Simulation summary

LDA on r2SCAN+rVV10 geometries predicts that a substrate-free HfO2 film with a thickness of 6 cation layers, cut parallel to the (100) plane of the polar Pca21 crystal (polar axis c, 1×2 cell, bare, doped with 1 La for Hf and 1 interstitial H per 51 Å² cell, dopants in the second cation layer) (remark: not checked against measurements; includes a lasting rearrangement of the host; includes a move of the H to the surface) has a solution energy E_sol referenced to h-La2O3, H2O and m-HfO2 of -0.210 eV per La and a vacuum-level step change ΔΔE_vac (doped minus undoped, dopant side minus opposite side) of -0.81 eV.